Computed values

rigid-ion Morse (force field) predicts that tetragonal SnTiBa2O6 (space group P4/mmm) ((110) biaxial strain, ε = -1%) has a ΔE vs. the undeformed cell of 2.798 meV per atom and an average of the two in-plane principal stresses (tension taken as positive) of -3.392 GPa.